Computed values

crystal & space group & case & functional & remark & result \\
\hline
NiPt₃Co₂ & P3̄m1, #164 & - & DFT-r2SCAN & - & lattice constant a 5.321 Å; c-axis lattice parameter 6.534 Å; volumetric mass density 15.79 g/cm3; avg. NN distance rNN 2.589 Å; shortest interatomic distance 2.588 Å \\
Ni2Mo3O8 & P63mc & Al substituting for Ni (4-fold site), 1 in 4 & DFT-r2SCAN & - & lattice constant a 5.729 Å; c-axis lattice parameter 9.778 Å; average distance from the dopant site to its 4 nearest neighbors 1.794 Å; volumetric strain based on volume per atom -1.246 % \\
MgPt2 & I41/amd & - & DFT-r2SCAN & - & lattice constant a 3.918 Å; c-axis lattice parameter 24.03 Å \\
WTaGeSi₃ & P4mm, #99 & - & DFT-r2SCAN & - & lattice constant a 3.269 Å; c-axis lattice parameter 8.058 Å \\
Pt3Al4 & C2/m & - & DFT-r2SCAN & doubtful: the cells may differ in a second way, such as a distortion that only some of them made, so their differences needn't come from the stated change & lattice constant a 7.466 Å; b 4.199 Å; c-axis lattice parameter 7.410 Å \\
KB₃S₅ & P1, #1 & Ga-on-B substitution (site 2 of 3), sublattice concentration 1/12 & DFT-r2SCAN & - & lattice constant a 5.450 Å; b 6.180 Å; c-axis lattice parameter 6.499 Å; average distance from the dopant site to its 3 nearest neighbors 2.191 Å; volumetric strain based on volume per atom 3.679 % \\
MgCd3Hg3S7 & Cm & Au substituting for Hg (site 3 of 3), 11.1% Au & DFT-r2SCAN & - & lattice constant a 18.14 Å; b 4.120 Å; c-axis lattice parameter 10.12 Å; average distance from the dopant site to its 4 nearest neighbors 2.547 Å; volumetric strain based on volume per atom -0.832 % \\
WSeS & P-6m2 & P substituting for S, 1 in 8 & r2SCAN+rVV10 & - & lattice constant a 3.251 Å; c-axis lattice parameter 12.63 Å; average distance from the dopant site to its 3 nearest neighbors 2.426 Å; volumetric strain based on volume per atom -0.633 % \\